First-principles data

C4SScY2 (#44) by r²SCAN -> formation energy from the elements -0.8 eV atom⁻¹
Pt2Ga (Pnma) by PBE -> formation energy from the elements -0.5 eV atom⁻¹